Computed values

Crystal & Space group & System & Theory & Remark & Result \\
\hline
beta-gallium oxide & No. 12 & K_Ga defect, on the Ga site with 6 O neighbours at a mean 2.00 Å, net spin 1 μB at charge -1 and 0 μB at charge -2 & HSE & one charge is never the lowest (negative U); the carrier changes its orbital on the way; the host also self-traps holes; such barriers missed their lab check, and real ones can be far lower & Marcus hole-capture barrier, q = -2 0.04 eV \\
amorphous In-Ga oxide (In:Ga = 1:5) & - & O atom (bonded to 1 In and 2 Ga; 2.54 Å from the defect) at interstitial H (charge -1; as a hydroxyl; nearest metals Ga at 2.5 Å, Ga at 2.5 Å, Ga at 2.6 Å, Ga at 2.6 Å and Ga at 3.0 Å) & r²SCAN & such values missed their lab check; a learned potential made the glass; metals trap two of the electrons, and in HSE06 such forms are almost never as stable as charge +1; the sign means little, as η is near 1 & NQCC C_Q for ¹⁷O -5.00 MHz; quadrupole asymmetry parameter η 0.96 \\
reaction SiH₂Cl₂* → SiH₂Cl* + Cl* on Si-terminated Mo₃Si(110) precovered with 3.7 N(CH₃)₂ per nm² & - & 1.35 nm² cell & r2SCAN+rVV10//rev-vdW-DF2 & not checked against measurements; the layer rearranges into a higher form than its reference, and a lower one may exist; the search may have missed a lower arrangement of the layer & energy change of the surface reaction, each species adsorbed on its own 0.17 eV \\
monoclinic zirconia & - & Al_Zr-La_Zr complex, charge -1, spin 1/2, about C1 symmetry, nucleus: La with 7 O at 2.24 to 2.52 Å, part of the defect, 2.5 Å from the atom with the most spin & DD-PBE0 on HSE06 geometries & this charge is never the stable one & atomic spin population (Voronoi partitioning) 0.013 electrons \\
free-standing (100) slab of tetragonal (P42/nmc) Hf₀.₅Zr₀.₅O₂ with 8 cation layers & - & indexed on a 3.6 × 3.6 × 5.2 Å cell, Hf and Zr in alternate planes, with 1 HCl taken up on each face per 37 Å² cell & one-shot HSE06 on r2SCAN+rVV10 orbitals and geometries & not checked against measurements; sensitive to the arrangement of H; the k-mesh can miss a band edge & electron affinity (EA) based on the bulk conduction band edge, averaged over the top and bottom surfaces 2.84 eV \\
Ge (germanium) & - & As_Ge-Hᵢ complex, at the measured lattice, charge 0, C3v symmetry, local vibrational mode: the 2nd highest of 2, a bend or wag of H across its bond to Ge, 2-fold degenerate & GGA-PBEsol & the cell may be too small & harmonic wavenumber for a supercell of 64 lattice sites with single-k-point sampling 661 cm-1 \\
formation of SiF₃(OP(O)(OH)₂) and BH₂(NH₂) from SiF₃(NHBH₂) and H₃PO₄ in water & - & undissociated molecules at 1 mol/L in pure water, no explicit solvent & PBE0-D3(BJ)/SMD//B3LYP-D4 & checked against only a few measurements & ΔG_rxn at 25 °C -30.2 kJ mol⁻¹ \\
amorphous GeSe2 & - & reaction Se-Se + HBr → Se-Br + H-Se of one molecule with one Se-Se bond, at one 2.35 Å bond picked as typical, with the attacked Se bonded to 1 Se and 1 Ge, and the leaving Se to 1 Se and 1 Ge at an angle of 91° to the bond & PBE0-D3(BJ) on r2SCAN+rVV10 geometries & barely checked against measurements; a learned potential made the glass; probably about 0.2 eV too low, to judge by coupled cluster on molecules; includes a lasting rearrangement of the glass & TS energy (relative to the isolated molecule and bare glass) 1.06 eV \\
aqueous [Rh(NH2OH)(H2O)5]³⁺ & - & octahedral, singlet, ligand bound by 1 amine N, protonated at O on N; ligand, in any protonation state: hydroxylamine & ωB97M-V/SMD//B3LYP-D4 with 12 explicit outer waters & - & net IAO charge on the outer-sphere waters 0.90 e \\
C₂H₅ overlayer on the Al/Cu-terminated θ-CuAl₂(101) surface & - & 1.41 nm² cell & rev-vdW-DF2 & the surface itself rearranges; at best metastable in rev-vdW-DF2; may be far too high, as forms that rebuild the surface were set aside & Φ(θ = 9.2 nm⁻²) 3.90 eV; Δq_Bader per adsorbate (mean, negative for electron gain) at 9.2 nm⁻² -0.64 e; Φ(θ = 9.9 nm⁻²) 3.91 eV; Δq_Bader per adsorbate (mean, negative for electron gain) at 9.9 nm⁻² -0.62 e \\
Ru (ruthenium) & No. 194 & brittle cleavage along a (0001) sheet of Cu solutes occupying Ru lattice sites, 7.9 Cu per nm² or 1 per 2 primitive cells of the plane, neutral cell, cut between atomic planes 2.13 Å apart, with Cu on the relaxed surface after cleaving & r²SCAN & r2SCAN probably overstates the clean faces' magnetism & partial charge on copper from Bader analysis 0.03 e; shortest copper-ruthenium distance 2.638 angstrom; z(Cu) − z(topmost host atom) 0.11 angstrom \\
the reaction Al(CH3)2Cl* → Al(CH3)Cl* + CH3* on Al/Ni-terminated NiAl(110) precovered with 3.2 PF3 per nm² & - & 0.94 nm² cell & optB88-vdW//rev-vdW-DF2 & the same calculation in rev-vdW-DF2 missed its lab check on clean surfaces' barriers; it may split as it lands & E_TS − E_IS, with the adsorbed reactant as initial state 0.42 eV \\
gaseous SbCl2(NHtBu) & - & name: (tert-butylamido)dichloroantimony & binary-encounter-Bethe (BEB) theory on G0W0 levels//ωB97X-D3(BJ) & not checked against measurements & position of the maximum in the electron ionisation cross-section 69 eV \\
non-crystalline Ga-Zn oxide of metal composition Ga:Zn = 5:1 & - & Ga atom (with a share of the trapped electrons; neighbours O at 1.86, 1.90 and 1.95 Å; nearest metal Ga at 2.46 Å; 1.48 Å from the defect) at an O vacancy with one H 2.1 Å away (charge -1; as H on metal; the missing O was bonded to 3 Ga; the metals nearest to the vacant site are Ga at 1.5 Å, Ga at 1.7 Å, Ga at 2.5 Å, Ga at 3.5 Å and Zn at 3.5 Å) & r²SCAN & not checked against measurements; a learned potential made the glass; metals trap two of the electrons; without the cell's charged background, about 0.2 eV higher per unit of positive charge; with the core hole its sign may differ & ΔE_B(Ga 1s, initial state) with respect to the pristine-film Ga average -0.15 eV; initial-state Ga 1s core-level shift (CLS) from the same atom's binding energy in the pristine structure -0.13 eV \\
non-crystalline In-Zn oxide of metal composition In:Zn = 2:1 & - & In atom (bonded to 5 O; to 6 O without the defect; 2.46 Å from the defect) at an O vacancy holding one H (charge +1; as H on metal; the missing O was bonded to 3 In and 1 Zn; nearest metals In at 2.1 Å, In at 2.2 Å, In at 2.5 Å, Zn at 2.7 Å and In at 3.6 Å) & r²SCAN & such values missed their lab check, which had only other elements; a learned potential made the glass; includes a lasting rearrangement of the glass; the sign means little, as η is near 1 & ¹¹⁵In nuclear quadrupole coupling constant (C_Q) -201 MHz; quadrupole asymmetry parameter η 0.95 \\
single Mg atom adsorbed at an A-type, square-microfaceted step of Ag(111) & - & - & r2SCAN+rVV10 & this method missed its lab check on metal adatoms & adsorption energy at the step foot, relative to the free atom (negative = bound) -2.169 eV \\